First-principles data

AgHF2 (R-3m, #166)
functional: r²SCAN
static dielectric constant ε0: 10